{"compound": "Na₂AgPS₄", "space_group": "Pmn2₁, No. 31", "method": "a learned potential", "energy above this phase of the lowest-lying other polymorph found by crystal structure prediction (both optimised with a machine-learned force field) [meV per atom]": -27}
{"compound": "VBO₄", "space_group": "P3₁21, No. 152", "method": "r²SCAN+U", "theoretical band gap Eg [eV]": 3.4}
{"compound": "Ta₆O", "space_group": "C2/c, No. 15", "method": "r2SCAN", "volume per atom [Å³ per atom]": 16}
{"compound": "Co₃Si₂P₄", "space_group": "P2₁/c, No. 14", "system": "(010) surface", "method": "r2SCAN", "γ_surf [J m-2]": 1.6}
{"compound": "ZnInAlGeSb4", "space_group": "I-4", "system": "(001) surface", "method": "r2SCAN", "remark": "may be polar", "γ_surf [J m-2]": 0.6}
{"compound": "ThHfO4", "space_group": "P21/c", "method": "HSE06", "theoretical minimum direct band gap [eV]": 6.42, "crystallographic density Dx [g/cm3]": 9.72, "energy above the lowest-energy combination of other phases [meV per atom]": 64}
{"compound": "LaCo3O6", "space_group": "C2/m", "system": "temperature: 300", "method": "r2SCAN", "r2SCAN BTE lattice thermal conductivity along c at 300 K [W/m-K]": 13.77}
{"compound": "A15 Mo₃Ir", "method": "PBEsol", "modulus of rigidity [GPa]": 118, "E-modulus [GPa]": 315}
{"compound": "α-Hg₂MoO₄", "space_group": "C2/c, No. 15", "system": "(20-1) surface", "method": "r2SCAN", "γ_surf [J m-2]": 0.3}
{"compound": "Tl4TiSnO6", "space_group": "P21/m", "system": "temperature: 300", "method": "r²SCAN+U", "largest eigenvalue of κ_lat (r2SCAN+U, phonon BTE, T = 300 K) [W/m-K]": 1.33, "average κL at 300 K without isotope scattering (r2SCAN+U, phonon BTE) [W/m-K]": 0.90, "r2SCAN+U BTE 4ph share of heat-carrying phonon scattering at T = 300 K [%]": 17.6, "MFP above which phonons contribute half of κL at 300 K from the Boltzmann transport equation with r²SCAN+U [nm]": 4.9, "κL along a at 300 K (BTE, r2SCAN+U) [W/m-K]": 0.62, "b-axis lattice thermal conductivity κl at T = 300 K from Boltzmann transport theory at the r²SCAN+U level [W/m-K]": 1.33}
{"compound": "TiSCl", "space_group": "Pmmn, No. 59", "method": "r²SCAN+rVV10", "modulus of rigidity [GPa]": 27, "E-modulus [GPa]": 64}
{"compound": "TaV₃O₄(PO₄)₄", "space_group": "I4, No. 79", "method": "r²SCAN+U", "magnetization M [μB per atom]": 0.0}
{"compound": "Be2GeSiP4", "space_group": "I-4", "method": "evGW0 from r²SCAN", "lowest direct quasiparticle bandgap at the evGW₀ level [eV]": 2.21}
{"compound": "Al4GeSiAs4", "space_group": "Pmn21", "method": "HSE06", "theoretical minimum direct band gap [eV]": 1.56, "crystallographic density Dx [g/cm3]": 3.73, "energy above the lowest-energy combination of other phases [meV per atom]": 31}
{"compound": "Mg3ZnO4", "space_group": "Pm-3m", "system": "(110) surface", "method": "r2SCAN", "γ_surf [J m-2]": 1.6}
{"compound": "La₁₃Bi₁₁O₂₄Se₁₂", "space_group": "Amm2, No. 38", "method": "r²SCAN with spin-orbit coupling", "VBM spin splitting (r2SCAN) [meV]": 3, "CB-edge spin splitting Δc from r2SCAN [meV]": 0.000, "CBM k-linear spin-splitting strength (r2SCAN+SOC) [eV Å]": 0.05, "r2SCAN Rashba fraction of the CBM spin texture [%]": 0.00, "ΔE_valley (VBM, r2SCAN) [meV]": 3}